First-principles data

- GaN, F_i-Va_Ga, charge -2, Cs symmetry: PBEsol at r2SCAN's lattice length of the defect's F-N bond 1.455 Å